crystal	space group	method	remark	energy relative to the ordered I-42m structure [meV per atom]
Ag3BiSe4	Pmm2	SOGGA	doubtful: it includes the strain energy of another functional's geometry	33.45
AgHg2InSe4	C2	HSE06 hybrid DFT	doubtful: it includes the strain energy of another functional's geometry	3.234
Cu2CdHfSe4	Ama2	HSE06 hybrid DFT	doubtful: it includes the strain energy of another functional's geometry	84.24
Cu2CdSiS4	C2	DFT (PBEsol)	-	18.56
Ag3AlS4	Amm2	PET-OMat-S (machine-learned potential)	-	13.15
Cu2InAlSe4	C2	DFT-LDA	doubtful: it includes the strain energy of another functional's geometry	-0.242
MgHgZn2Te4	Ama2	PBE0	doubtful: it includes the strain energy of another functional's geometry	1.646
HfTi2Pt4Sb4	Aem2	TPSS	doubtful: it includes the strain energy of another functional's geometry	-3.318